When a Zn atom (bonded to 4 O; 2.38 Å from the defect) at interstitial H (charge -1; as a hydroxyl; nearest metals Zn at 2.4 Å, Zn at 2.5 Å, Ga at 2.5 Å, Zn at 2.9 Å and Zn at 3.1 Å) in amorphous InGaZnO4 (cooled at 270 K/ps) is calculated with LAK on r2SCAN geometries (remark: such values missed their lab check; a learned potential made the glass; metals trap two of the electrons, and in HSE06 such forms are almost never as stable as charge +1), the ⁶⁷Zn C_Q is -19.7 MHz.